Calculated properties

DFT-PBE run on Ta6C2N [P312, trigonal], +0.75% biaxial strain in the (0001) plane finished: volume = 14 Å^3/atom
PET-MAD-S 1.6 (machine-learned potential) run on MgGa2GeN4 [Pmm2], +1% biaxial strain in the (001) plane finished: lowest zone-center optical phonon frequency (negative if imaginary) = 147.3 cm-1
rSCAN run on BiSc6Sb [P-6m2, hexagonal] (remark: doubtful: it includes the strain energy of another functional's geometry) finished: formation energy from the elements = -0.5 eV per atom
DFT-r2SCAN run on IrRu3 [Pmm2, orthorhombic], +1.5% biaxial strain in the (010) plane finished: volume = 14 Å^3/atom
PET-OMAD-S (machine-learned potential) run on zinc blende carborundum, -1% uniaxial strain along [001] finished: E(ε) − E(0) = 0.935 meV atom⁻¹, σ (uniaxial, tension positive) = -2.899 GPa
TPSS run on Ga5P2As2Sb [I-4m2, tetragonal] finished: me* = 0.06 m_0
DFT-PBE run on Y2AgGe2 [P4/mbm, tetragonal] finished: volume = 22 Å^3/atom
HSE06@PBE run on hafnium(IV) silicate (HfSiO4) [C2, monoclinic], at 4 GPa finished: computed band gap = 6.9 eV [experimental value: HfSiO4 (amorphous) at ambient pressure: band gap 6.0 eV]
CHGNet 0.3.0 (machine-learned potential) run on FeSrO2 [P4/mmm, tetragonal] finished: second-order elastic constant C44 = 26.26 GPa, Hill-averaged Poisson ratio = 0.284, polycrystalline longitudinal elastic wave velocity vl = 5.094 km/s, speed of sound (shear waves, polycrystal) = 2.796 km/s, Debye temperature (elastic) = 381.4 K
PBE+D3(BJ) run on VSnS4 [P-3m1] finished: mass density = 4.214 g cm⁻³, ⟨dNN⟩ = 2.469 Å, cell parameter a = 3.476 Å, cell length c = 22.44 Å, mean bond length between the S site and its 3 nearest neighbours = 2.470 Å
GLLB-SC run on copper aluminium ditelluride (CuAlTe2), sheet, +3% uniaxial strain in its plane, at right angles to a shortest lattice vector finished: me* = 0.20 m_0
DFT (LDA) run on titanium(IV) telluride (TiTe2), sheet finished: vacuum work function = 5.0 eV